At the GGA-PBEsol level, the band of the C-C stretch of CH bonded to two C and Hf (mixed with the bend of CH bonded to two C and Hf; the 2nd highest in wavenumber of 3 such; 6 modes per cell) at the reacting site after the step O-H* + Hf(MeCp)2Me(OMe) → O-Hf(MeCp)2(OMe)* + CH4 on alpha-cristobalite SiO2 (101) surface carrying 4.9 × 10¹⁴ single silanols/cm² (A_cell = 1.6 nm²) (remark: the product may have lower forms) shows an average bond length for the stretching mode of 1.419 Å. According to rev-vdW-DF2, the band of the symmetric C-H stretch of CH3 bonded to Si (one mode per cell) at the reacting site after the step SiH3CH3(g) → SiH2CH3* + H* (at neighbouring atoms of two dimers in one row (bare Si and bare Ge)) on bare Si(001)-2×1 (A_cell = 2.4 nm²) (remark: the product may have lower forms) has an average bond length for the stretching mode of 1.104 Å. According to r²SCAN+rVV10, the band of the antisymmetric Ge-H stretch of GeH2 bonded to two Ge (2 modes per cell) at the reacting site before the step H* + H* → H2(g) (with both atoms from the first of two neighbouring top atoms that aren't dimerised (GeH-H and GeH-H); each site atom also has an outer H) on Ge(001)-(2×1):H surface (A_cell = 2.6 nm²) has an average bond length for the stretching mode of 1.535 Å and an axial component of the bond's Cartesian interatomic force constant of 15.4 eV/Å². At the rev-vdW-DF2 level, the band of the O-H stretch of OH bonded to two Hf (one mode per cell) at the reacting site before the step O-H* + SiMe3(NMe2) → O-SiMe3* + HNMe2 on (001) facet of monoclinic HfO2 hydroxylated to 7.6 bridging OH sites per nm² (A_cell = 1.1 nm²) shows an average bond length for the stretching mode of 0.971 Å. According to r²SCAN+rVV10, the band of the Mo-O stretch of O bonded to Al and Mo (one mode per cell) at the reacting site before the step O-H* + O-MoF5* → (O)2MoF4* + HF (earlier: MoF6 binds at O-H and loses F as HF) on surface-hydroxylated α-Al2O3(0001) with bridge-bonded OH at an areal density of 15.3 nm⁻² (A_cell = 1.4 nm²) has an average bond length for the stretching mode of 1.759 Å, an axial component of the bond's Cartesian interatomic force constant of 31.9 eV/Å² and a relative contribution of the named vibration to the band of 73 %. According to GGA-PBEsol, the band of the N-H stretch of weakly hydrogen-bonded NH bonded to two Si (one mode per cell) at the reacting site after the step N-H* + MoF6 → N-MoF5* + HF on β-Si3N4(0001) (NH2: 6.0 nm⁻², NH: 6.0 nm⁻²) (A_cell = 1.5 nm²) (remark: the product may have lower forms) has an average bond length for the stretching mode of 1.030 Å. According to GGA-PBEsol, the band of the Al-N stretch of NH2 bonded to Al (mixed with the motion of the slab's own bonds; the lower in wavenumber of 2 such; 2 modes per cell) at the reacting site before the step N-H* + MoO2Cl2 → N-MoO2Cl* + HCl on AlN(10-10) surface with each top-layer Al capped by one NH2 and each top-layer N by one H (A_cell = 0.9 nm²) has an average bond length for the stretching mode of 1.843 Å. According to r²SCAN+rVV10, the band of the Zr-F stretch of F bonded to Zr (6 modes per cell) on fluorinated monoclinic ZrO2(-111), with 18.0 F per nm² (A_cell = 1.3 nm²) has an average bond length for the stretching mode of 1.892 Å and an axial component of the bond's Cartesian interatomic force constant of 22.6 eV/Å². According to rev-vdW-DF2, the band of the Si-H stretch of SiH bonded to two C and Si (one mode per cell) at the reacting site after the step CH3(g) + H* → CH4(g) (at a surface Si atom) on H-covered 3C-SiC(001)-2×1 (A_cell = 1.5 nm²) (remark: the product may have lower forms) has an average bond length for the stretching mode of 1.502 Å.